Simulation summary

a lone Ni adatom at a square-microfaceted A step on Rh(111) was studied in transition-state theory on PBEsol (remark: the same calculation in r2SCAN+rVV10 missed its lab check on barriers), where its rate per path of hopping along the step's foot (25 °C) equals 30 s⁻¹, its rate per path of hopping along the step's foot (100 °C) equals 5700 s⁻¹, its rate per path of hopping along the step's foot (250 °C) equals 2.3e+06 s⁻¹ and its rate per path of hopping along the step's foot (400 °C) equals 6.2e+07 s⁻¹.